Pd-substituted NiSi2(111) (Si-terminated, one Si → Pd, site depth 1.4 Å)
functional: rev-vdW-DF2
vertical offset of Pd above the highest atoms of the clean substrate: -1.56 Å
off-center displacement of Pd: 0.12 Å
closest palladium–nickel contact distance: 2.51 Å
closest palladium–silicon contact distance: 2.52 Å
Bader charge on Pd: -0.55 e
maximum atomic displacement d_max in the host: 0.27 Å

NiSi(010) slab with one Pd atom substituted at the Si site 1.6 Å below its Ni/Si-terminated surface, axes b < a < c
functional: rev-vdW-DF2
remark: a host atom moved far off its site
vertical offset of Pd above the highest atoms of the clean substrate: -1.29 Å
off-center displacement of Pd: 0.62 Å
closest palladium–silicon contact distance: 2.34 Å
closest palladium–nickel contact distance: 2.48 Å
Bader charge on Pd: -0.52 e
maximum atomic displacement d_max in the host: 1.39 Å